{"formula": "BaPd2Pt2Ag", "sg": "Imm2, no. 44", "xc": "vdW-DF-cx+U", "density of electronic states g(E) within roughly 0.2 eV on either side of the Fermi level [states/eV per atom]": 0.590}
{"formula": "Ta2TiIr", "sg": "Fm-3m, no. 225", "xc": "WC", "density of electronic states g(E) within roughly 0.2 eV on either side of the Fermi level [states/eV per atom]": 0.680, "mean carrier speed at the Fermi energy [10⁵ m/s]": 4.015}